First-principles data

corundum (alumina), nearest-neighbor N_O–Cl_O pair, charge +1, spin 1/2, about C1 symmetry | PBEsol on HSE06 geometries | summed spin population Σρ(Al) 0.04 electrons | summed spin population Σρ(Cl) 0.07 electrons | summed spin population Σρ(N) 0.74 electrons | summed spin population Σρ(O) 0.16 electrons
wurtzite aluminum nitride, nearest-neighbor H_i–Ti_Al pair, charge -2, spin 1, about Cs symmetry | DD-PBE0 on HSE06 geometries | summed spin population Σρ(Al) 0.16 electrons | summed spin population Σρ(H) 0.10 electrons | summed spin population Σρ(N) 0.23 electrons | summed spin population Σρ(Ti) 1.50 electrons